Computed values

[HSE06] Pb2BiAuTe2S3 (Pmmn), r2SCAN structure, axes a < c < b (remark: without dispersion, so weakly bound layers or chains may lie too far apart): ballistic conductance per area (across the (001) plane) = 0.00458 ×10¹⁵ S/m², ballistic conductance per area (across the (100) plane) = 0.103 ×10¹⁵ S/m², ballistic conductance per area (across the (010) plane) = 0.0845 ×10¹⁵ S/m², ballistic conductance per area (across the (110) plane) = 0.107 ×10¹⁵ S/m², ballistic conductance per area (across the (101) plane) = 0.0943 ×10¹⁵ S/m², ballistic conductance per area (across the (011) plane) = 0.0516 ×10¹⁵ S/m²
[r²SCAN] Mo (No. 229), interstitial helium, most stable site, He next to 4 Mo (remark: rough, from a coarse k-mesh): relaxation volume = 6.0 Å³